| formula | symmetry | system | method | remark | surface energy [J/m²] |
|---|---|---|---|---|---|
| Cu2Sb | P4/nmm | (100) surface, 6.1 Å film | PBEsol | doubtful: it includes the strain energy of another functional's geometry | 1.05 |